crystal, space group, functional, shear modulus of elasticity [GPa], tensile modulus [GPa], transverse contraction ratio, mass density [g/cc], B [GPa], universal elastic anisotropy index, experiment
AlRu₄Hf₃, R-3m, r2SCAN, 103, 266, 0.29, 12.6, 213, 0.16, -
Pt₇Li, Fm-3m, r2SCAN, 83.1, 224, 0.35, 19.3, 242, 0.27, -
MnVSe4, C2/m, r2SCAN+rVV10, 22.4, 56.9, 0.27, 5.64, 35.9, 2.0, -
Y3Cu3Al8, Immm, r2SCAN, 59.0, 145, 0.23, 4.42, 87.6, 0.49, -
AuPtHf₆, Pm-3, r2SCAN, 52.7, 141, 0.34, 15.3, 144, 0.70, -
SnNb₂Ta, Ama2, r2SCAN, 37.5, 105, 0.40, 10.8, 178, 1.9, -
Sc₂Y₂O, P4/mmm, r2SCAN, 46.1, 113, 0.23, 4.31, 65.4, 0.69, -
SnBaSi₃O₉, P-6c2, r2SCAN, 55.0, 143, 0.30, 4.12, 119, 0.01, -
PdF₄, Fdd2, r2SCAN, 21.3, 54.1, 0.27, 4.84, 33.0, 1.6, -
Sc3Te3Se, I4132, r2SCAN+rVV10, 36.8, 89.5, 0.22, 5.38, 52.7, 0.20, -
Ga₅RhCo₄, P4/mmm, r2SCAN, 92.1, 238, 0.29, 9.48, 190, 0.39, -
Fe₃V₂Ti, P4/mmm, r2SCAN, 86.5, 208, 0.20, 6.75, 116, 0.00, -
Ti2Cr3Mn, R-3m, r2SCAN, 83.1, 217, 0.31, 6.46, 186, 0.14, -
PdGeTe₃, C2/m, r2SCAN+rVV10, 13.6, 34.4, 0.27, 6.18, 21.2, 2.5, -
V₆Fe₄Cu₃O₂₄, P1, r2SCAN+U, 44.9, 117, 0.31, 3.99, 96.7, 0.44, "V6Fe4Cu3O24 (lyonsite, Pnma): density = 4.215 g/cm³ (single crystal, calculated from X-ray cell)"
CoMgSrF₆, P-31c, r2SCAN+U, 29.5, 78.1, 0.33, 3.76, 73.3, 1.1, -